DFT results

* MgRhN (#123): HSE06 atomic volume 12 Å^3/atom
* Ti5ZnAl4 (P4/mmm): PBEsol atomic volume 16 Å^3/atom
* Pd3CuIn2 (#123): MACE-MPA-0 (machine-learned potential) atomic volume 16 Å^3/atom
* AgCuHgSiTe4 (#82): r²SCAN+rVV10 atomic volume 29 Å^3/atom
* KLiMgS2 (#119): r²SCAN atomic volume 22 Å^3/atom
* Zn2BC2 (#139): MS-B86bl atomic volume 11 Å^3/atom
* Zr3TiSe2Te6 (#10), under biaxial strain of +2% in the (001) plane: r²SCAN+D3(BJ) atomic volume 30 Å^3/atom
* SnGeSi4 (#156), P = 4 GPa: r²SCAN atomic volume 22 Å^3/atom
* RuRhInSn (#216): SOGGA11 atomic volume 17 Å^3/atom
* ZrNbC2 (#160): PET-OMat-S (machine-learned potential) atomic volume 13 Å^3/atom
* TiVC (#166): HISS atomic volume 12 Å^3/atom
* TiTaAlC (P-6m2): r²SCAN atomic volume 14 Å^3/atom
* Li4HF3 (#221): HSE06 atomic volume 8 Å^3/atom
* MnRh2Al (Fm-3m): HSE06 atomic volume 14 Å^3/atom
* BaMg (Pm-3m): PBEsol atomic volume 39 Å^3/atom
* Ga2Al5Sb7 (R3m): r²SCAN atomic volume 29 Å^3/atom